DFT results

amorphous phase of InGaZnO4 (3 K/ps quench), O atom (bonded to 2 In; to 3 In without the defect; 2.92 Å from the defect) at an O vacancy (charge 0; the missing O was bonded to 1 In, 1 Ga and 1 Zn; nearest metals Ga at 1.5 Å, Zn at 1.8 Å, In at 1.8 Å, In at 3.4 Å and Zn at 3.4 Å) by r²SCAN (remark: such values missed their lab check; a learned potential made the glass) → quadrupole coupling C_Q of ¹⁷O 3.76 MHz, field-gradient asymmetry η 0.34
amorphous In-Ga-Zn-O (In:Ga:Zn = 2:1:1), O atom (bonded to 2 In and 1 Ga; 2.90 Å from the defect) at an O vacancy holding one H (charge +1; as H on metal; the missing O was bonded to 1 In and 2 Ga; nearest metals In at 1.9 Å, Ga at 2.4 Å, Ga at 2.7 Å, Zn at 3.2 Å and Zn at 3.3 Å) by r²SCAN (remark: not checked against measurements; a learned potential made the glass; without the cell's charged background, about 0.2 eV higher per unit of positive charge; with the core hole its sign may differ) → initial-state O 1s binding-energy shift (relative to its element's mean in the defect-free film) -0.15 eV, initial-state O 1s binding-energy shift (relative to the same atom without the defect) 0.10 eV